{"compound": "ordered Ta0.5Nb0.5Se4", "space_group": "P422, No. 89", "method": "PW91", "D(E) averaged from about 0.4 eV below to about 0.4 eV above E_F [states/eV per atom]": 0.273}
{"compound": "CaAl2Si2", "space_group": "P-3m1, No. 164", "system": "gallium atom occupying a silicon lattice site (Ga_Si), 25% Ga", "method": "DFT (PBEsol)", "D(E) averaged from about 0.4 eV below to about 0.4 eV above E_F [states/eV per atom]": 0.227}